1. K3PaBr6 (P21/c, No. 14): r2SCAN+rVV10 calculated band gap 0.79 eV
2. Cd2NpMoO8 (Cmmm, No. 65): r2SCAN+U calculated band gap 1.74 eV
3. Rb3NaPu2Se6 (C2/m, No. 12): HSE06 hybrid DFT calculated band gap 1.49 eV
4. RbDy2CuS4 (Cmcm): HSE06 hybrid DFT (remark: 4f levels left out) calculated band gap 1.95 eV
5. Y4Pt3Ga16 (P4/mmm, No. 123): r2SCAN meta-GGA calculated band gap 0.00 eV
6. Sr2IrN (I-42d): HSE06 hybrid DFT calculated band gap 0.00 eV
7. AgAlGeS4 (I-4, No. 82): GW (G₀W₀@r2SCAN) calculated band gap 3.69 eV
8. C11H17ClO3Pd (P-1, No. 2): HSE06 hybrid DFT calculated band gap 3.61 eV
9. Tl2MnNp2S6 (C2/m, No. 12): HSE06 hybrid DFT calculated band gap 2.00 eV
10. Y6CSe2S3 (C2/m, No. 12): HSE06 hybrid DFT calculated band gap 0.00 eV
11. La2ZnScS5 (Cmc21): HSE06 hybrid DFT calculated band gap 0.00 eV
12. C4H6CuN6Na2O4 (P2/c): HSE06 hybrid DFT calculated band gap 3.06 eV
13. Zr3BiTe (P21/m): r2SCAN+rVV10 calculated band gap 0.00 eV
14. P2TeO7 (P-1, No. 2): HSE06 hybrid DFT calculated band gap 5.51 eV
15. GaAsO4 (I-4, No. 82): HSE06 hybrid DFT calculated band gap 5.69 eV
16. Cr4Mn5Al (P4/mmm, No. 123): r2SCAN meta-GGA calculated band gap 0.00 eV